First-principles data

1. corundum (alumina), (C_O–Y_Al) defect complex, charge -1, spin 1/2, about C1 symmetry, nucleus: O with 4 Al at 1.85 to 1.96 Å, 2.65 Å from the atom with the most spin: HSE06 spin-up minus spin-down p occupation in the atom's PAW sphere 0.019 electrons
2. monoclinic HfO2 (space group P21/c), In on Hf's site next to Zr on Hf's site, charge +1, spin 1, about C1 symmetry, nucleus: O with 1 Zr at 2.15 Å, 1 In at 2.20 Å and 1 Hf at 2.28 Å, with the most spin: HSE06 spin-up minus spin-down p occupation in the atom's PAW sphere 0.674 electrons
3. HZO (HfZrO4) (space group Pc), (La_Hf–Y_Hf) defect complex, polar orthorhombic phase, Hf and Zr in alternate (001) planes, charge -1, spin 1/2, about C1 symmetry, nucleus: O with 2 Hf at 2.05 to 2.14 Å and 1 Zr at 2.16 Å, 4.58 Å from the atom with the most spin: HSE06 (remark: this charge is never the stable one) spin-up minus spin-down p occupation in the atom's PAW sphere 0.020 electrons